Compound & Space group & Case & Theory & Remark & Energy of substitution [eV] \\
\hline
Mo₆TlS₈ & R3̄ & Cl_S defect (3-fold site), 1/16 substitution & rSCAN & doubtful: it includes the strain energy of another functional's geometry & -0.47 \\
Mg₂CuInSe₄ & Cm & Hf_In defect, 1/6 substitution & DFT (LDA) & doubtful: it includes the strain energy of another functional's geometry & -0.47 \\
B₂PSb & R3m & Ge_P defect (site 2 of 2), 1/18 substitution & SOGGA & doubtful: it includes the strain energy of another functional's geometry & 0.52 \\
Ti₂AlC MAX phase & - & Ir_Al defect, 1/8 substitution & DFT-r2SCAN & - & 0.57 \\
AuCuSn2 & P-1 & Ga substituting for Sn (site 3 of 3), 1 in 12 & DFT-r2SCAN & - & -0.01 \\
Nb₆VAl & Pm3̄ & Hf_V defect, 1/4 substitution & DFT-HSE06 & - & 0.28 \\
Mg₅Rh₆Cu & C2/m & Pd_Rh defect (next to 2 Cu, 6 Mg and 6 Rh), 1/12 substitution & DFT (LDA) & doubtful: it includes the strain energy of another functional's geometry & -0.76 \\
Mg₆CuGa & Amm2 & Mn_Mg defect (site 2 of 4), 1/24 substitution & DFT-r2SCAN & - & 0.11 \\
Hf₂ZrS₃Se₃ & R3 & Mo_Zr defect, 1/4 substitution & r2SCAN+rVV10 & - & 3.96 \\
BaMg₂Ge₂ & I4/mmm & Sn_Mg defect, 1/10 substitution & DFT-HSE06 & - & 0.91 \\
SnGeSi4N8 & Pm & Al substituting for Si (site 3 of 4), 1 in 8 & MACE-MPA-0 (machine-learned potential) & - & 0.87 \\
InAl7P4As4 & Pm & Te substituting for P (site 2 of 4), 1 in 16 & PET-OMAD-S (machine-learned potential) & - & 0.33 \\